Calculated properties

PBEsol on rescaled r²SCAN geometries run on excess helium atom in a-MoN, in one cell, at the most stable site, with nearby atoms N 2.21, N 2.28, N 2.30, N 2.36, N 2.41, N 2.46, Mo 2.60, Mo 2.65, Mo 2.74, Mo 2.79, Mo 2.82, Mo 2.85, Mo 3.04 Å away, without zero-point energy (remark: not checked against measurements; a learned potential made the glass) finished: solution energy at the most stable site per atom, from He gas = 1.00 eV
PBEsol on rescaled r²SCAN geometries run on excess hydrogen atom in a-Ta₇₅Si₂₅, one cell, deepest site, neighbors: Ta (1.96 Å), Ta (1.96 Å), Ta (2.03 Å), Ta (2.04 Å), ZPE excluded (remark: the same calculation in r2SCAN missed its lab check on diffusion barriers; a learned potential made the glass) finished: energy change per atom on dissolving from H₂ gas into the most stable site = -0.55 eV